CaMnBi₂ (No. 129) was studied in r2SCAN+rVV10, where its absorptive part of the interband relative permittivity at 0.5 eV equals 7.2, its absorptive part of the interband relative permittivity at 0.75 eV equals 5.3, its absorptive part of the interband relative permittivity at 1 eV equals 4.9, its absorptive part of the interband relative permittivity at 1.25 eV equals 8.1, its absorptive part of the interband relative permittivity at 1.5 eV equals 11 and its absorptive part of the interband relative permittivity at 2 eV equals 9.5.